Computed values

When Mo2Cr3Fe (space group R-3m) (+1.5% uniaxial strain along [11-20]) is calculated with PET-OMat-S (machine-learned potential), the volume per atom is 12.9 Å³ per atom.